Q: What does hybrid DFT (HSE06) give for Si replacing Te in kesterite-type Cu2ZnGeTe4 (substituted fraction x = 1/16) (remark: doubtful: it includes the strain energy of another functional's geometry)?
A: The energy of substitution is 2.56 eV.

Q: What does DFT-PBEsol give for Au replacing Zn in orthorhombic Mg4NiZn (Fmmm, No. 69) (substituted fraction x = 1/4)?
A: The mean density of states in a window of roughly ±0.4 eV centred on EF is 0.412 states/eV per atom.

Q: What does hybrid DFT (HSE06) give for trigonal NaLiZnTe2 (P3m1, No. 156)?
A: The calculated max. energy gap near EF is 1.773 eV and the calculated energy gap between occupied and unoccupied states is 1.773 eV.

Q: What does HSE12s give for Al replacing B in FeB-type titanium monoboride (substituted fraction x = 1/16)?
A: The mean density of states in a window of roughly ±0.4 eV centred on EF is 0.370 states/eV per atom.

Q: What does hybrid DFT (HSE06) give for a neutral Hg-on-Mg antisite defect in tetragonal MgCd2HgTe4 (I-42m, No. 121) (cell size N_atoms = 40)?
A: The average outward movement of the atoms coordinating the defect site is 0.038 Å and the largest atomic shift in the host crystal is 0.038 Å.

Task: estimate the SG4 result for a tetragonal ScZr5Ru4(110) slab (P4/mmm, No. 123) (d_slab = 9.2 Å).
Answer: calculated band gap 0.00 eV

Q: What does MACE-MPA-0 (machine-learned potential) give for Si replacing Al in trigonal Sr3TaAl2O9 (P-3m1, No. 164) (substituted fraction x = 1/6)?
A: The energy of substitution is -1.30 eV.

Q: What does hybrid DFT (HSE06) give for rhombohedral La2BiTe (R-3m, No. 166)?
A: The calculated band gap is 0.00 eV.

Q: What does HSEsol give for trigonal Cu2HfP2 (P-3m1, No. 164)?
A: The mean density of states in a window of roughly ±0.4 eV centred on EF is 0.092 states/eV per atom.

Q: What does DFT (r2SCAN) give for a neutral Zn vacancy (5-fold site) in tetragonal La2Pt4Zn3Al (P-4m2, No. 115) (cell size N_atoms = 30)?
A: The average outward movement of the atoms coordinating the defect site is -0.129 Å and the largest atomic shift in the host crystal is 0.188 Å.

Task: estimate the HISS result for Sb replacing Ge in orthorhombic Ca2GeO4 (calcium orthogermanate) (Fddd, No. 70) (substituted fraction x = 1/6).
Answer: calculated max. energy gap near EF 4.090 eV, calculated energy gap between occupied and unoccupied states 1.409 eV, total spin magnetic moment of the cell 1 μB and largest single-site spin moment (m_max) 0.141 μB

Task: estimate the MVS result for an orthorhombic SrCuCo2F8(010) slab (Cmmm, No. 65) (d_slab = 7.2 Å).
Answer: total magnetic moment per atom 0.58 Bohr magnetons per atom